Within r2SCAN, trigonal NiCo2Si6 (space group P-3m1, No. 164) is found to have an atomic volume of 12.6 Å³/atom.
monoclinic HgAg2GeS2Se2 (space group C2, No. 5) was studied in MACE-MPA-0 (machine-learned potential), where its atomic volume equals 25.7 Å³/atom.
Within PBEsol+SOC, tetragonal CuCaTeF (space group P4/nmm, No. 129) (biaxial ε∥ = -0.75%, (001) plane) is found to have an atomic volume of 18.1 Å³/atom.
trigonal InAg4Au (space group P3m1, No. 156) was studied in PET-OMAD-S (machine-learned potential), where its incompressibility equals 106 GPa.
monoclinic SnZnCu2Se3S (space group Cm, No. 8) was studied in BEEF-vdW, where its atomic volume equals 23.6 Å³/atom.
Within r2SCAN, Ba2NiSbO6 (space group Fm-3m) is found to have a lowest zone-centre optic mode frequency (negative when imaginary) of 135.4 cm⁻¹.
orthorhombic iron disilicide (space group Fmmm, No. 69) was studied in LDA, where its density of electronic states g(E) within roughly 0.4 eV on either side of the Fermi level equals 0.428 states/eV per atom and its maximum spin magnetic moment on a single atom equals 1.117 Bohr magnetons.
Within MACE-MPA-0 (machine-learned potential), trigonal Co2Ge2Si (space group P-3m1, No. 164) is found to have a ΔHf of -0.25 eV/atom.
Within r2SCAN, rhombohedral Zn5SSe3Te (space group R3m, No. 160) (remark: without LO-TO splitting) is found to have a highest-frequency Γ mode without LO–TO splitting of 319 cm⁻¹.
Ga2NP (space group R3m) was studied in SevenNet-0 (machine-learned potential), where its atomic volume equals 16.5 Å³/atom.
rhombohedral ordered Mg0.2Zn0.8S (space group R3m, No. 160) was studied in r2SCAN, where its me* equals 0.21 mₑ.
PdSnSeS2 (space group C2/m) was studied in rVV10, where its ΔHf equals -0.38 eV/atom.